Computed values

Cd2SO (P-4m2) | DFT-PBEsol (remark: doubtful: the cell and its end members may not have kept one structure) | mixing energy relative to CdO and CdS in the F4̄3m structure: 54.00 meV per atom